Calculated properties

| crystal | symmetry | case | method | remark | result |
|---|---|---|---|---|---|
| RuSi | Pm-3m | Y migration by the vacancy mechanism, on Si's site, paired with a vacancy of Si, rich limits set by the pure elements or spontaneous vacancies, ignoring other compounds | RPBE on r2SCAN geometries | the same calculation in r2SCAN missed its lab check; diffusion in real samples may be far faster | activation energy for diffusion including vacancy formation in the ruthenium-rich limit 2.29 eV; activation energy for diffusion including vacancy formation in the silicon-rich limit 2.76 eV |
| Al3Ni2 | P-3m1 | germanium diffusion by exchange with a vacancy, from Ge_Ni plus V_Ni, ground-state pair has Ge moved to the Al sublattice, rich-limit chemical potentials from the elements or vanishing vacancy formation energy, competing compounds neglected | r2SCAN | this method missed its lab check; an upper bound; diffusion in real samples may be far faster | activation energy for diffusion including vacancy formation in the nickel-rich limit 4.79 eV; activation energy for diffusion including vacancy formation in the aluminum-rich limit 3.20 eV |
| NTa2 | P-31m | gallium diffusion by exchange with a vacancy, Ta-substitutional, in a pair with V_Ta, rich limits at Δμi = 0 or zero vacancy formation energy, whichever is reached first, without other compounds | PBEsol on r2SCAN geometries | the same calculation in r2SCAN missed its lab check; diffusion in real samples may be far faster | activation energy for diffusion including vacancy formation in the tantalum-rich limit 6.05 eV; activation energy for diffusion including vacancy formation in the nitrogen-rich limit 4.46 eV |
| Al3Ru2 | I4/mmm | rhenium diffusion by exchange with a vacancy, Al-substitutional, in a pair with V_Al, rich limits at Δμi = 0 or zero vacancy formation energy, whichever is reached first, without other compounds | r2SCAN | this method missed its lab check; diffusion in real samples may be far faster | activation energy for diffusion including vacancy formation in the ruthenium-rich limit 2.91 eV; activation energy for diffusion including vacancy formation in the aluminum-rich limit 4.19 eV |
| TiSi2 | Fddd | Os migration by the vacancy mechanism, on Ti's site, paired with a vacancy of Ti, axes a < b < c, rich limits set by the pure elements or spontaneous vacancies, ignoring other compounds | optB86b-vdW on r2SCAN geometries | the same calculation in r2SCAN missed its lab check; diffusion in real samples may be far faster | activation energy for diffusion including vacancy formation in the titanium-rich limit 7.86 eV; activation energy for diffusion including vacancy formation in the silicon-rich limit 6.21 eV |
| Ti2AlN | P63/mmc | Re migration by the vacancy mechanism, on Al's site, paired with a vacancy of Al | r2SCAN | this method missed its lab check; diffusion in real samples may be far faster | equilibrium-vacancy diffusion activation energy with μ_Al set to bulk Al 4.46 eV |
| Zr | P6_3/mmc | chromium diffusion by exchange with a vacancy, Zr-site substitutional–vacancy pair, vacancy also on the Zr site | PBEsol on r2SCAN geometries | the same calculation in r2SCAN missed its lab check on differences between solutes | activation energy of diffusion with equilibrium vacancies 2.97 eV; diffusion activation energy at constant vacancy concentration 0.79 eV |
| B2Hf | P6/mmm | tin diffusion by exchange with a vacancy, Hf-substitutional, in a pair with V_Hf, rich limits at Δμi = 0 or zero vacancy formation energy, whichever is reached first, without other compounds | optB86b-vdW on r2SCAN geometries | the same calculation in r2SCAN missed its lab check; may not be converged with the cell's size; an upper bound; diffusion in real samples may be far faster | activation energy for diffusion including vacancy formation in the hafnium-rich limit 9.75 eV; activation energy for diffusion including vacancy formation in the boron-rich limit 6.63 eV |
| AlNi | Pm-3m | scandium diffusion by exchange with a vacancy, Al-substitutional, in a pair with V_Al, rich limits at Δμi = 0 or zero vacancy formation energy, whichever is reached first, without other compounds | optB86b-vdW on r2SCAN geometries | the same calculation in r2SCAN missed its lab check; an upper bound; diffusion in real samples may be far faster | activation energy for diffusion including vacancy formation in the nickel-rich limit 2.44 eV; activation energy for diffusion including vacancy formation in the aluminum-rich limit 3.51 eV |
| AlCV2 | P6_3/mmc | hafnium diffusion by exchange with a vacancy, Al-site substitutional–vacancy pair, vacancy also on the Al site | RPBE on r2SCAN geometries | the same calculation in r2SCAN missed its lab check; diffusion in real samples may be far faster | equilibrium-vacancy diffusion activation energy with μ_Al set to bulk Al 3.51 eV |
| AlCTi2 | P6_3/mmc | bismuth diffusion by exchange with a vacancy, Al-site substitutional–vacancy pair, vacancy also on the Al site | r2SCAN | this method missed its lab check; diffusion in real samples may be far faster | equilibrium-vacancy diffusion activation energy with μ_Al set to bulk Al 3.64 eV |
| Nb4N3 | I4/mmm | Ga migration by the vacancy mechanism, on Nb's site, paired with a vacancy of Nb, rich limits set by the pure elements or spontaneous vacancies, ignoring other compounds | RPBE on r2SCAN geometries | the same calculation in r2SCAN missed its lab check; diffusion in real samples may be far faster | activation energy for diffusion including vacancy formation in the niobium-rich limit 4.38 eV; activation energy for diffusion including vacancy formation in the nitrogen-rich limit 3.01 eV |
| RuTi | Pm-3m | beryllium diffusion by exchange with a vacancy, Ti-substitutional, in a pair with V_Ti, rich limits at Δμi = 0 or zero vacancy formation energy, whichever is reached first, without other compounds | RPBE on r2SCAN geometries | the same calculation in r2SCAN missed its lab check; may not be converged with the cell's size; an upper bound; diffusion in real samples may be far faster | activation energy for diffusion including vacancy formation in the ruthenium-rich limit 4.73 eV; activation energy for diffusion including vacancy formation in the titanium-rich limit 6.22 eV |
| CHf | Fm-3m | germanium diffusion by exchange with a vacancy, Hf-substitutional, in a pair with V_Hf, rich limits at Δμi = 0 or zero vacancy formation energy, whichever is reached first, without other compounds | optB86b-vdW on r2SCAN geometries | the same calculation in r2SCAN missed its lab check; diffusion in real samples may be far faster | activation energy for diffusion including vacancy formation in the hafnium-rich limit 11.37 eV; activation energy for diffusion including vacancy formation in the carbon-rich limit 9.95 eV |
| Si2Zr | Cmcm | chromium diffusion by exchange with a vacancy, replacing Zr, paired with a vacancy on the Zr sublattice, axis lengths c < a < b, element-rich limits from the pure elements or spontaneous vacancy formation, ignoring other compounds | optB86b-vdW on r2SCAN geometries | the same calculation in r2SCAN missed its lab check; may not be converged with the cell's size; an upper bound; diffusion in real samples may be far faster | activation energy for diffusion including vacancy formation in the zirconium-rich limit 7.31 eV; activation energy for diffusion including vacancy formation in the silicon-rich limit 5.30 eV |
| Os | P6_3/mmc | gold diffusion by exchange with a vacancy, Os-site substitutional–vacancy pair, vacancy also on the Os site | RPBE on r2SCAN geometries | the same calculation in r2SCAN missed its lab check on differences between solutes | activation energy of diffusion with equilibrium vacancies 5.45 eV; diffusion activation energy at constant vacancy concentration 2.38 eV |
| NTa | P-62m | sodium diffusion by exchange with a vacancy, Ta-substitutional, in a pair with V_Ta, rich limits at Δμi = 0 or zero vacancy formation energy, whichever is reached first, without other compounds | r2SCAN | this method missed its lab check; may not be converged with the cell's size; diffusion in real samples may be far faster | activation energy for diffusion including vacancy formation in the tantalum-rich limit 7.33 eV; activation energy for diffusion including vacancy formation in the nitrogen-rich limit 4.63 eV |
| RhAl | Pm-3m | Pd migration by the vacancy mechanism, on Al's site, paired with a vacancy of Al, rich limits set by the pure elements or spontaneous vacancies, ignoring other compounds | r2SCAN | this method missed its lab check; may not be converged with the cell's size; an upper bound; diffusion in real samples may be far faster | activation energy for diffusion including vacancy formation in the rhodium-rich limit 3.32 eV; activation energy for diffusion including vacancy formation in the aluminum-rich limit 5.11 eV |
| IrSi | Pnma | nickel diffusion by exchange with a vacancy, Ir-substitutional, in a pair with V_Ir, axes chosen so that c > a > b, rich limits at Δμi = 0 or zero vacancy formation energy, whichever is reached first, without other compounds | RPBE on r2SCAN geometries | the same calculation in r2SCAN missed its lab check; an upper bound; diffusion in real samples may be far faster | activation energy for diffusion including vacancy formation in the iridium-rich limit 4.36 eV; activation energy for diffusion including vacancy formation in the silicon-rich limit 3.04 eV |
| Si3Ti5 | P6_3/mcm | gallium diffusion by exchange with a vacancy, Ti-substitutional, in a pair with V_Ti, rich limits at Δμi = 0 or zero vacancy formation energy, whichever is reached first, without other compounds | optB86b-vdW on r2SCAN geometries | the same calculation in r2SCAN missed its lab check; an upper bound; diffusion in real samples may be far faster | activation energy for diffusion including vacancy formation in the titanium-rich limit 4.93 eV; activation energy for diffusion including vacancy formation in the silicon-rich limit 3.69 eV |
| Re | P6_3/mmc | bismuth diffusion by exchange with a vacancy, Re-site substitutional–vacancy pair, vacancy also on the Re site | optB86b-vdW on r2SCAN geometries | the same calculation in r2SCAN missed its lab check on differences between solutes | activation energy of diffusion with equilibrium vacancies 4.53 eV; diffusion activation energy at constant vacancy concentration 1.20 eV |
| CZr | Fm-3m | tantalum diffusion by exchange with a vacancy, Zr-substitutional, in a pair with V_Zr, rich limits at Δμi = 0 or zero vacancy formation energy, whichever is reached first, without other compounds | optB86b-vdW on r2SCAN geometries | the same calculation in r2SCAN missed its lab check; a lower path may be missing; diffusion in real samples may be far faster | activation energy for diffusion including vacancy formation in the zirconium-rich limit 12.95 eV; activation energy for diffusion including vacancy formation in the carbon-rich limit 11.76 eV |
| VN | P-6m2 | Ge migration by the vacancy mechanism, on N's site, paired with a vacancy of N, rich limits set by the pure elements or spontaneous vacancies, ignoring other compounds | PBEsol on r2SCAN geometries | the same calculation in r2SCAN missed its lab check; a structure wasn't relaxed in its final electronic state; diffusion in real samples may be far faster | activation energy for diffusion including vacancy formation in the vanadium-rich limit 4.31 eV; activation energy for diffusion including vacancy formation in the nitrogen-rich limit 7.06 eV |